rutile SnO2, substitutional Cr impurity at the Sn site, charge 0, spin 1, about D2h symmetry, nucleus: Sn with 6 O at 2.06 to 2.08 Å, 3.69 Å from the atom with the most spin, mean of 4 alike | DD-PBE0 on HSE06 geometries (remark: the isotropic part lacks core polarization) | isotropic component of the tin-119 hyperfine tensor -27.0 MHz | anisotropic part (A∥ − a)/2 of the ¹¹⁹Sn hyperfine interaction -1.17 MHz
wurtzite GaN, vacancy–Sn defect pair (V_Ga–Sn_Ga), charge +1, spin 3/2, about Cs symmetry, nucleus: Sn with 4 N at 1.99 to 2.08 Å, part of the defect, 4.67 Å from the atom with the most spin | DD-PBE0 on HSE06 geometries (remark: the ground state is unsure; the isotropic part lacks core polarization) | isotropic component of the tin-119 hyperfine tensor 17.9 MHz | anisotropic part (A∥ − a)/2 of the ¹¹⁹Sn hyperfine interaction 0.72 MHz